Computed values

Au$_2$Mg$_3$Zn$_4$ (No. 12), substitutional mercury on the zinc site (next to 2 Au, 6 Mg and 2 Zn), 1 in every 16 substituted; DFT (r2SCAN); density of states within about 0.4 eV of the Fermi level 0.300 states/eV per atom